[DFT (PBEsol)] Pt6Ag5Au in I4/mmm: enthalpy of mixing ΔH_mix from the P4/mmm end members PtAu and PtAg = -14.84 meV per atom